C15 yttrium dialuminide; B3LYP; shear modulus of a randomly oriented polycrystal: 60.1 GPa; aggregate Young's modulus: 144 GPa; isotropic transverse contraction ratio: 0.196; elastic constant C$_{11}$: 171 GPa; elastic constant C$_{12}$: 32.7 GPa; elastic constant C$_{13}$: 32.7 GPa; vs lab value: C11 171 GPa
rhombohedral NaBO$_2$ (sodium metaborate) in R$\bar{3}$c; r²SCAN+D3; calculated band-gap energy: 5.01 eV